1. Rh2ZnGe (space group Fm-3m): r2SCAN enthalpy of formation -0.52 eV atom⁻¹
2. Co3Pt7Ga2 (space group P-3m1): r2SCAN enthalpy of formation -0.22 eV atom⁻¹
3. K3WAsSe3 (space group Pnma): r2SCAN enthalpy of formation -0.93 eV atom⁻¹
4. InI (space group Cmcm): HSE06+D3 enthalpy of formation -0.49 eV atom⁻¹; vs measured: formation enthalpy = -27.8 kcal/mol (298 K)
5. GaPaO₄ (space group P2/c, monoclinic): r2SCAN enthalpy of formation -3.08 eV atom⁻¹
6. VB3 (space group C2/m): r2SCAN enthalpy of formation -0.51 eV atom⁻¹
7. PbAl2S3 (space group P-3m1): r2SCAN enthalpy of formation -0.99 eV atom⁻¹
8. SrBeF4 (space group I41/a): r2SCAN enthalpy of formation -3.91 eV atom⁻¹
9. Mg₁₃Cu₁₅Be₅ (space group P3m1, trigonal): PBEsol enthalpy of formation -0.09 eV atom⁻¹
10. ordered Pt₃In₀.₅Al₀.₅ (space group P4/mmm, tetragonal): r2SCAN+rVV10 enthalpy of formation -0.57 eV atom⁻¹
11. Cu₂O (space group Pn-3m, cubic): r2SCAN+rVV10 enthalpy of formation -0.49 eV atom⁻¹; vs measured: formation enthalpy = -170 kJ/mol (cuprite)
12. ordered GaSb₀.₅P₀.₅ (space group Pna2₁, orthorhombic): r2SCAN+rVV10 enthalpy of formation -0.32 eV atom⁻¹
13. KBa₃Zr₃O₈F₃ (space group P4/nmm, tetragonal), ISPIN = 1: r2SCAN+rVV10 enthalpy of formation -3.69 eV atom⁻¹
14. ScHfN2 (space group P4/nmm): r2SCAN enthalpy of formation -2.07 eV atom⁻¹
15. NaSr₅Zn₆O₁₂ (space group Pmn2₁, orthorhombic): r2SCAN enthalpy of formation -2.15 eV atom⁻¹
16. W₂Re (space group I4/mmm, tetragonal): r2SCAN enthalpy of formation 0.05 eV atom⁻¹
17. BiAl(BO₃)₂ (space group R-3c, rhombohedral): r2SCAN enthalpy of formation -2.48 eV atom⁻¹
18. Fe₃Ga₂ (space group I4/mmm, tetragonal): r2SCAN enthalpy of formation -0.05 eV atom⁻¹
19. PrPaO4 (space group C2/m): r2SCAN enthalpy of formation -3.94 eV atom⁻¹
20. BaPtSn2 (space group Cmcm): r2SCAN enthalpy of formation -0.82 eV atom⁻¹
21. Ag₇CuP₈N₁₆ (space group P-4, tetragonal): r2SCANh enthalpy of formation -0.19 eV atom⁻¹
22. PuB₂O₆ (space group C2/c, monoclinic): r2SCAN+rVV10 enthalpy of formation -2.66 eV atom⁻¹
23. TiFeSb (space group P42/mmc): r2SCAN enthalpy of formation -0.27 eV atom⁻¹
24. Nb4CN4 (space group I4/m): r2SCAN enthalpy of formation -1.02 eV atom⁻¹
25. BaSi2O5 (space group P21/c): r2SCAN enthalpy of formation -3.03 eV atom⁻¹; vs measured: BaSi2O5 (Pnma): formation enthalpy = -609 kcal/mol, or -3.301 eV/atom (298 K)
26. Na8GdGa5Ge6O24(BH4)2 (space group P-4): PBE0 enthalpy of formation -1.64 eV atom⁻¹
27. BaIn₂SiSe₆ (space group I422, tetragonal): HSE06+D3 enthalpy of formation -0.94 eV atom⁻¹
28. Tb6Zr6N11 (space group R-3m): r2SCAN enthalpy of formation -1.88 eV atom⁻¹
29. Ti₇Ir₂C₆ (space group R-3m, rhombohedral): r2SCAN enthalpy of formation -0.86 eV atom⁻¹
30. GeNCl (space group R3m, rhombohedral): r2SCAN+rVV10 enthalpy of formation -0.40 eV atom⁻¹
31. TlZr₄Te₅ (space group P-6m2, hexagonal): r2SCAN+rVV10 enthalpy of formation -0.96 eV atom⁻¹
32. Y₂O₂(O₂) (space group C2/m, monoclinic): r2SCAN+rVV10 enthalpy of formation -3.30 eV atom⁻¹